Computed values

Task: estimate the DFT-r2SCAN result for La3BN4 [No. 167].
Answer: optical dielectric constant calculated with r2SCAN 7.57

Q: What does PBEsol+DMFT at 600 K give for MnYBr [No. 164] (double counting: following, kelvin: 600)?
A: The magnetic-ion share of the DMFT DOS at the gap edge where that share is smaller (0 if gapless or if a wide band sets the gap) is 0.0 %.

Task: estimate the r²SCAN+rVV10 result for CaBe4SiAs2 [R-3m].
Answer: magnetization M 0.0 μ_B/atom

Task: estimate the r²SCAN+rVV10 result for BePO3F [P21].
Answer: enthalpy of formation -2.8 eV per atom

Task: estimate the DFT-r2SCAN result for Th3P4-type U3Sb4.
Answer: magnetization M 0.3 μ_B/atom
Measurements on it find a saturation moment per atom of 0.686 μB (Th3P4 type).

Q: What does DFT-r2SCAN give for GdInF6 [R-3]?
A: The largest site-resolved magnetic moment is 6.84 Bohr magnetons, the saturation magnetisation μ_0M_s is 0.54 T and the magnetic energy difference ΔE = E_other − EFM (lowest-energy other order) is 0.0 meV per magnetic atom.

Q: What does DFT-r2SCAN give for NaLiO4 [No. 5]?
A: The current spin polarization along the optimal direction is 0.0 %, the largest altermagnetic band splitting is 0.00 eV, the average altermagnetic (AM) splitting of opposite-spin bands is 0.000 eV and the E(lowest non-altermagnetic order) − E(lowest altermagnetic order) is -5.4 meV per magnetic atom.

Q: What does DFT-HSE06 give for PdCl2 [No. 12]?
A: The theoretical direct band gap is 2.67 eV.